DFT results

1. the reaction Ru(CH2CHCHCH2)(CO)3* → Ru(CO)3* + CH2CHCHCH2* on Ru(0001) precovered with 7.5 CO per nm², 1.59 nm² cell: r²SCAN+rVV10//rev-vdW-DF2 (remark: the same calculation in rev-vdW-DF2 missed its lab check on clean surfaces' barriers; the saddle has no imaginary mode on a rigid slab; it binds differently on the clean surface) energy of the transition state less that on the clean surface, both relative to the gas 2.14 eV